According to GGA-PBEsol, hexagonal ThU₃B₈ (thorium uranium boride) (P6/mmm, no. 191) has a density of 12.66 g/cm3 and a N(EF) of 0.78 per eV per atom.
According to r²SCAN, cubic rubidium metaborate (RbBO₂) (Fd3̄m, no. 227) has a density of 4.95 g/cm3.